First-principles data

According to HSE06 with spin-orbit coupling, ordered Rb0.5K0.5AlGe [P4mm] has a SOC-included electronic gap at the HSE06 level of 0.00 eV.